DFT results

Compound	Symmetry	System	Theory	Remark	Result	experimental value
α-Si3N4	-	-	PBE	doubtful	harmonic average of the effective mass of holes over crystal directions 1.425 mₑ	-
Cs2 Fe1 Ga1 S4	C2	(001)-plane biaxial strain: +1.5%	WC	doubtful	harmonic average of the effective mass of holes over crystal directions 2.883 mₑ	-
In1 Na1 O2	R-3m	(0001)-plane biaxial strain: +2.4%	PBEsol	doubtful	harmonic average of the effective mass of holes over crystal directions 3.232 mₑ	-
Sr2BiTaO6	Pmm2	-	r2SCAN	-	harmonic average of the effective mass of holes over crystal directions 1.134 mₑ	-
MgPb2TeO6	Fm-3m	-	LDA	doubtful	harmonic average of the effective mass of holes over crystal directions 0.917 mₑ	-
Bi2FeAlO6	R3	+3% uniaxial strain along [0001], other dimensions held	PBE	doubtful	harmonic average of the effective mass of holes over crystal directions 5.463 mₑ	-
body-centered tetragonal ZnO	-	-	PBEsol	-	harmonic average of the effective mass of holes over crystal directions 0.385 mₑ	ZnO (wurtzite, P63mc): hole mass 0.59 m_e
In4 S3 Se1	P-3m1	(0001)-plane biaxial strain: -1%	PBE+D3(BJ)	-	harmonic average of the effective mass of holes over crystal directions 0.260 mₑ; ΔE vs. the undeformed cell 1.532 meV atom⁻¹; direction-averaged in-plane stress σip (positive for tension) -0.890 GPa	-